Calculations on one triplet O2 molecule in amorphous SiO_x network with stoichiometry x = 1.5 (represented by Si44O66) with transition-state theory on r²SCAN on r²SCAN+rVV10 geometries (remark: not checked against measurements; the glass is a bond-switching model; the search can miss sites where the gas takes an electron or reacts; uncertain by an order of magnitude or more; a real film may be far more permeable) yield a log₁₀[P/(mol m⁻¹ s⁻¹ Pa⁻¹)] for the dilute gas at 25 °C, 5-cell median of -30.1, a log₁₀[P/(mol m⁻¹ s⁻¹ Pa⁻¹)] for the dilute gas at 200 °C, 5-cell median of -24.6, a log₁₀[P/(mol m⁻¹ s⁻¹ Pa⁻¹)] for the dilute gas at 400 °C, 5-cell median of -21.8 and a log₁₀[P/(mol m⁻¹ s⁻¹ Pa⁻¹)] for the dilute gas at 900 °C, 5-cell median of -18.7. Calculations on the gas-phase reaction RuF5 + CH3OH → Ru(CH3O)F4 + HF with ωB97X-D3(BJ) yield a r(Ru–O) for the bond formed in the first product of 1.79 Å, a Mayer bond order of the first product's new ruthenium–oxygen bond of 1.19, a partial atomic charge (Hirshfeld) on Ru in product 1 of 0.96 e, a r(H–F) for the bond formed in the second product of 0.93 Å and a MBO of the newly formed H–F bond in product 2 of 0.97. With LAK on r²SCAN geometries, we obtain for an O atom (neighbours Ga at 1.85 Å (which has 4 O), Ga at 1.92 Å (4 O), Zn at 1.95 Å (3 O); 1.98 Å from the defect) at an O vacancy (charge +2; the missing O was bonded to 2 Ga and 1 Zn; nearest metals Ga at 2.3 Å, Zn at 2.3 Å, Ga at 2.4 Å, Ga at 3.1 Å and Ga at 3.4 Å) in amorphous Ga-Zn-O with Ga:Zn = 2:1 (remark: such values missed their lab check; a learned potential made the glass) a C_Q(¹⁷O) of 5.18 MHz and an asymmetry parameter η of the electric field gradient tensor of 0.51. With ωB97M-V/SMD//B3LYP-D4 with no outer waters, we obtain for the aqueous conversion of [Bi(C2H3O2)(OH)(H2O)4]⁺ (pentagonal pyramidal, singlet, ligand bound by 1 carboxyl O) to [Bi(C2H3O2)(OH)(H2O)3]⁺ (pentagonal pyramidal, singlet, ligand bound by 2 carboxyl O) (balanced by liquid water; ligand, in any protonation state: acetate) (remark: not checked against measurements) a standard Gibbs energy change at 25 °C of -13.7 kJ/mol. Calculations on the etch reaction MnCl2(s) + 2 C2H6(g) → Mn(C2H5)2(g) + 2 HCl(g) of bulk MnCl2 [R-3m] with ωB97M-V//r²SCAN+rVV10 (remark: only r2SCAN+rVV10 has a lab check's verdict) yield an energy of the overall reaction per atom removed of 7.14 eV. With r2SCAN, we obtain for an O atom (bonded to 2 In and 2 Zn; 3.43 Å from the defect) at interstitial H (charge -1; as a hydroxyl; nearest metals Zn at 2.4 Å, Zn at 2.5 Å, Zn at 2.5 Å, Zn at 2.6 Å and In at 3.0 Å) in amorphous In-Zn-O with In:Zn = 2:1 (remark: such values missed their lab check; a learned potential made the glass; it may ionize in a larger cell; metals trap two of the electrons, and in HSE06 such forms are almost never as stable as charge +1) a C_Q(¹⁷O) of 1.28 MHz and an asymmetry parameter η of the electric field gradient tensor of 0.73. With RPBE//r²SCAN+rVV10, we obtain for the reaction O-Pd(acac)* + N2H4 → O-Pd(NHNH2)* + Hacac (co-reactant's ligand exchange; following O-H* + Pd(acac)2 → O-Pd(acac)* + Hacac; the grafted Pd is bonded to one O and one OH of the surface) on α-cristobalite SiO2(101) with 4.9 single silanols per nm² (1.63 nm² cell) (remark: r2SCAN+rVV10 missed its lab check on barriers; a barrierless path may exist; the path ends above the lowest product, and the step's own rise may be far lower) an overall energy barrier including desorption (largest rise from any state to a subsequent one) of 1.53 eV. With HSE06, we obtain for O_i near the interfaces of the Hf0.5Zr0.5O2/SiO2/Si(001) stack (0.6 Å into Si from interface 1, upper Si(001)/SiO2 interface, 2 Si bonds at q = 0, 2 Si bonds at q = -2) (remark: one site in one model; shallow levels aren't counted; the defect moves or rebonds away from this site) a most stable charge state over the full Si bandgap of 0.00 e. With PBEsol at r²SCAN's lattice, we obtain for a defect pair of C incorporated on the N sublattice and Si incorporated on the Al sublattice in w-AlN (charge +1, Cs symmetry, atom: the defect's C, with 1 Si and 3 Al as neighbours) a highest single-atom vibrational wavenumber with all other atoms frozen of 778 cm-1. Calculations on an ordered monolayer of the carboxylic acid C7HF5O2 (R-COOH → RCOO* + ½ H2, R = pentafluorophenyl) on clean Pt(111) single-crystal surface (packing density 4.28 molecules/nm², 2 per supercell) with BEEF-vdW on rev-vdW-DF2 geometries (remark: this kind of calculation missed its lab check; such changes were mostly too negative) yield a coating-induced work function change of -0.16 eV. With r²SCAN-D4/SMD//B3LYP-D4, we obtain for rupture of the Si–N bond between SiF2 and NH in ring SiF2NH(SiH2NH)3 (cluster model of silicon nitride) by H2O in water (extra explicit H2O: 3, medium: pure water, mechanism: associative) (remark: this method missed its lab check; the change with temperature is unreliable; ωB97M-V's Si-N barriers are far below those from measured etch rates) a decadic logarithm of the Eyring–Polanyi rate per bond in s⁻¹ at 80 °C in neat water of 6.0 and a decadic logarithm of the Eyring–Polanyi rate per bond in s⁻¹ at 160 °C in neat water of 5.7. With RPBE on rescaled rev-vdW-DF2 geometries, we obtain for substitutional Sc at a top-layer Al site of the Al-terminated NiAl(100) surface (remark: the same calculation in rev-vdW-DF2 missed its lab check on pure metals; the clean slab may be magnetic) a substitutional energy of Sc at the Al site (μ_Sc and μ_Al from the pure solids) of -0.75 eV. With RPBE, we obtain for interstitial B at the Σ5 (310)[001] symmetric tilt grain boundary in θ-CuAl2 (0.91 nm² per solute atom) (remark: not checked against measurements; on the faces it's nearly two separate defects; the fracture surfaces are metastable) a free-surface minus interface segregation energy per solute atom (Rice-Wang, negative = embrittling), with the most stable site on either fracture surface of -0.35 eV. Calculations on a Zn atom (with a share of the trapped electrons; neighbours O at 1.99, 2.01 and 2.11 Å; nearest metal Zn at 2.53 Å; 1.3 Å from the defect) at an O vacancy (charge 0; the missing O was bonded to 1 Ga and 2 Zn; nearest metals Zn at 1.3 Å, Ga at 1.6 Å, Zn at 1.7 Å, Zn at 3.4 Å and Ga at 3.5 Å) in amorphous Ga-Zn-O with Ga:Zn = 1:2 with LAK ΔSCF on r²SCAN geometries (remark: not checked against measurements; a learned potential made the glass) yield a XPS chemical shift ΔEb of the Zn 2p level relative to its mean in the defect-free film of 0.15 eV. With HSE06 + transition-state theory with a kT/h prefactor, we obtain for the •Ga≡N3 defect near the interface of Si3N4 on polar-face Al0.25Ga0.75N (0.6 Å into the Al0.25Ga0.75N from interface 1, the metal face, (0001), of Al0.25Ga0.75N against Si3N4, total charge 0, reaction: Ga-H → bare Ga + H on a nearby anion) (remark: one path at one site in one model; a route with other bond changes is lower; not checked against measurements) a base-10 logarithm of the zero-point-corrected forward rate in s⁻¹ at 125 °C of -20.0 and a base-10 logarithm of the zero-point-corrected forward rate in s⁻¹ at 400 °C of -6.3. Calculations on a (100)-oriented TiO2/SnO2 superlattice in the rutile structure (7 cation planes alternating with 1, zero external stress, symmetry P2/m, a, b, c directions of undistorted rutile) with PBEsol on r²SCAN+rVV10 geometries (remark: not checked against measurements; the rutile cell can't hold a distortion that may lower it) yield an average BEC of Ti along a of 5.83 e, a mean Born effective charge Z*bb of Ti of 6.18 e, an average Born effective charge of Ti along the c axis of 7.67 e, an average BEC of Sn along a of 6.41 e, a mean Born effective charge Z*bb of Sn of 4.93 e and an average Born effective charge of Sn along the c axis of 4.30 e. Calculations on a defect pair of Zn incorporated on the Cu sublattice and an O vacancy in cuprite (Cu2O) (global-minimum configuration found for each charge state) with r2SCAN (remark: not checked against measurements) yield a (0/+) level relative to the valence band maximum of 0.63 eV, a pressure coefficient of the energy separation from the VBM up to the (+1/0) level of 12 meV/GPa and a rate of change with pressure of EC − ET for the (+1/0) level of 6 meV/GPa. Calculations on aqueous [Cr(C6H4O2)(OH)(H2O)3] (octahedral, quartet, ligand bound by 2 phenolic O; ligand, in any protonation state: catecholate) with B3LYP-D4/C-PCM with 12 explicit outer waters yield a mean interatomic distance from Cr to the ligand's phenolic O of 1.963 Å, an average chromium–hydroxide bond distance of 1.926 Å, a mean bond length ⟨Cr–Ow⟩ of 2.072 Å, a number of hydrogen bonds donated to outer-sphere water molecules of 7 and a number of hydrogen bonds donated to the solute by outer-shell water molecules of 7. Calculations on Cd incorporated on the In sublattice in cubic In2O3 (6-fold O-coordinated In site, mean distance 2.19 Å, total magnetic moment 2 μB for q = +1 and 1 μB for q = 0) with r²SCAN + one-dimensional multiphonon theory with HSE06 coupling (remark: the same atoms are lower as another defect; the host also self-traps holes; from an extrapolated curve; such values missed their lab check badly, and real capture can be far faster) yield a direct nonradiative multiphonon hole capture cross section at room temperature, initial charge state 0 of 3.2e-18 cm². With transition-state theory on RPBE//r²SCAN+rVV10, we obtain for the etch step (*Ge)2(*GeH)Ge(OH) + H2O(g) → (*Ge)(*GeH)Ge(OH)2 + *GeH (H2O breaking the Ge-Ge back bond) on (2×1)-reconstructed Ge(100) surface with each dimer atom capped by a single H (cell area 1.28 nm²) (remark: r2SCAN+rVV10 missed its lab check on barriers) a common logarithm of the rate in s⁻¹ per empty site for crossing the barrier from the gas at 1 Torr and 25 °C of -24.7, a common logarithm of the rate in s⁻¹ per empty site for crossing the barrier from the gas at 1 Torr and 250 °C of -13.5 and a common logarithm of the rate in s⁻¹ per empty site for crossing the barrier from the gas at 1 Torr and 600 °C of -7.4. Calculations on a defect pair of C incorporated on the O sublattice and C incorporated on the O sublattice in α-Al2O3 [R-3c] (charge +1, spin 1/2, about C1 symmetry, nucleus: Al with 5 O at 1.84 to 2.02 Å and 1 C at 2.10 Å, 3.0 Å from the atom with the most spin) with HSE06 (remark: the isotropic part lacks core polarization) yield a smallest-magnitude principal value of the ²⁷Al hyperfine tensor of 151 MHz, an aluminum-27 A-tensor principal value ranked second by magnitude of 151 MHz and a ²⁷Al principal hyperfine constant Aii (largest in magnitude) of 185 MHz. With r2SCAN, we obtain for Os incorporated on the Hf sublattice in m-HfO2 (charge -2, atom: O with 3 Hf at 2.06 to 2.11 Å, 2.9 Å from the defect) a net Bader charge on O in the ground state of -1.30 e and a change in O Bader charge relative to the perfect crystal of 0.05 e. With LDA, we obtain for cation-codoped polar orthorhombic HfO2 containing Y (6.25% of cation sites) and Mo (3.12% of cation sites) (cell and ions relaxed to zero stress, single Hf29Y2MoO64 SQS cell, single-domain state, 1 along the long axis, 3 along P measured from the fluorite phase) (remark: not checked against measurements) a 33 component of the piezoelectric stress tensor e of -1.53 C/m2, a 31 component of the piezoelectric stress tensor e of -1.44 C/m2, a 32 component of the piezoelectric stress tensor e of -1.44 C/m2, a 15 component of the piezoelectric stress tensor e of -0.16 C/m2 and a 24 component of the piezoelectric stress tensor e of 0.75 C/m2. Calculations on the band of the Si-O stretch of O bonded to Ga and Si (mixed with the Ga-O stretch of O bonded to Ga and Si; one mode per cell) at the reacting site before the step O-SiH3* + H2O → O-SiH2(OH)* + H2 (earlier: SiH3(NiPr2) binds at O-H and loses NiPr2 as HNiPr2) on amorphous InGaZnO4 surface carrying 6.9 × 10¹⁴ OH/cm² (1.2 nm² surface cell) with rev-vdW-DF2 (remark: not checked against measurements; one small patch, and a learned potential made the glass) yield an absolute IR intensity A per cell (E-field perpendicular to the surface) of 37 km/mol.